Formula  Space group  Case  Functional  Cell volume per atom [Å³/atom]
orthorhombic RhPt5  Cmmm  (010) biaxial strain, ε = -3%  DFT-PBEsol  14
SrSnTe2  R-3m  -  HSEsol  34
cubic Os3Al  Fm-3m  -  DFT-HSE06  14
Ni3ZnSi2  P6/mmm  -  DFT-r2SCAN  13
Zn3HgS4  Amm2  -  vdW-DF3-opt2  22
orthorhombic HfRu2Ga  Immm  -  MACE-MPA-0 (machine-learned potential)  15
LiCu3  Pm-3m  -  DFT-r2SCAN  12
monoclinic Ba2Bi2O5  P2_1/c  -  DFT-r2SCAN  19